Compound & Space group & System & Method & Ionization energy [eV] \\
\hline
orthorhombic ZrSrF$_{6}$(201) slab & Cmme, No. 67 & 2 F termination above 2 F and 2 F, from the bulk band edges & HSE & 10.46 \\
ordered inverse spinel TiMn$_{2}$O$_{4}$(110) slab & - & a half-occupied layer of Mn termination above O, from the bulk band edges & r2SCAN+U & 4.55 \\